Simulation summary

At the DFT (LDA) level, a silver substitutional on nickel in half-Heusler ScNiSb (12.5% Ag) (remark: doubtful) shows a net spin moment of the cell of 0.000 μB and a largest spin moment on one atom of 0.000 μB.
At the PBE+D3(BJ) level, a neutral chlorine monovacancy (site 2 of 2) in CsRbO6Cl2 (R3m) (30-atom cell) shows a net spin moment of the cell of 1 μB and a largest spin moment on one atom of 0.382 μB.